formula & space group & functional & net magnetic moment μ [μ_B/atom] \\
\hline
Ca$_9$P & P-3m1 & r²SCAN & 0.11 \\
Ti$_2$Rb$_2$O$_5$ & C2/m & HSE06 & 0.00 \\
TaIn$_2$IF$_6$ & P-3 & r2SCAN+rVV10 & 0.00 \\
Si(CN2)2 & P-4n2 & r2SCAN+rVV10 & 0.00 \\